First-principles data

| Compound | Space group | Functional | Result |
|---|---|---|---|
| monoclinic Y-Pd-Au compound Y₂PdAu | P2₁/m | r²SCAN | calculated E_gap 0.00 eV |
| monoclinic calcium nickel tantalum oxide Ca₂NiTa₂O₈ | C2/c | r²SCAN+U | n(Ni 3d) per atom summed over filled states 8.2; occupied Ni 3d band center relative to the valence band maximum -2.42 eV; n(Ta 5d) per atom summed over filled states 2.4; occupied Ta 5d band center relative to the valence band maximum -3.65 eV; n(O 2p) per atom summed over filled states 5.0; occupied O 2p band center relative to the valence band maximum -2.35 eV |
| KPrCr2O8 | P-3m1 | r²SCAN | mean K Bader volume 20.5 Å3; mean Pr Bader volume 18.6 Å3; mean Cr Bader volume 7.3 Å3; mean O Bader volume 19.3 Å3 |
| AgSe2 | C2/m | r²SCAN+rVV10 | worst-axis resistivity scaling figure of merit ρ_0 × λ 222 ×10⁻¹⁶ Ω m² |
| Y3Mg3IrCuAl | P-6 | r²SCAN | density of states at the Fermi level with spin-orbit coupling 0.74 per eV per atom; cohesive energy per atom with spin-orbit coupling (SOC) 3.90 eV per atom |
| triclinic C₇H₆ClNS | P-1 | r²SCAN+rVV10 | effective mass of electrons 6.30 mₑ |
| tetragonal Zr-Nb-Fe compound Zr₅NbFe₄ | P4/mmm | r²SCAN | incompressibility 121 GPa |
| monoclinic C₈H₁₄N₂O₉Sr | C2/c | r²SCAN+rVV10 | mean Sr Bader volume 16.7 Å3; mean C Bader volume 6.4 Å3; mean O Bader volume 17.2 Å3; mean N Bader volume 11.2 Å3; mean H Bader volume 4.1 Å3 |
| tetragonal lanthanum tungsten nitride La₄W₃N₁₀ | I4/mmm | r²SCAN | n(La 5d) per atom summed over filled states 1.2; normalized first moment of the occupied La 5d projected density of states about E_F -3.05 eV; n(La 4f) per atom summed over filled states 0.2; normalized first moment of the occupied La 4f projected density of states about E_F -1.78 eV; n(W 5d) per atom summed over filled states 3.3; normalized first moment of the occupied W 5d projected density of states about E_F -4.50 eV |
| triclinic lanthanum cobalt iron oxide La₄Co₃FeO₁₂ | P-1 | r²SCAN+U | n(La 5d) per atom summed over filled states 1.1; occupied La 5d band center relative to the valence band maximum -3.02 eV; n(La 4f) per atom summed over filled states 0.2; occupied La 4f band center relative to the valence band maximum -2.12 eV; n(Co 3d) per atom summed over filled states 7.0; occupied Co 3d band center relative to the valence band maximum -3.17 eV |
| orthorhombic W-Co-Rh compound WCo₂Rh | Amm2 | r²SCAN | average volume per atom 12.6 A^3/atom |
| rhombohedral calcium indium phosphide CaIn₂P₂ | R-3m | r²SCAN+rVV10 | valence-band hole effective mass within the ab plane 0.84 mₑ; m_h* (∥ c) 0.090 mₑ |